Computed values

* Pb₂TlCsF₆ (R3, #146): SevenNet-0 (machine-learned potential) (remark: without LO-TO splitting) highest optical phonon frequency at Γ 356 cm^-1
* Ga₂InP₃ (R3, #146): revPBE average volume per atom 23.5 Å3/atom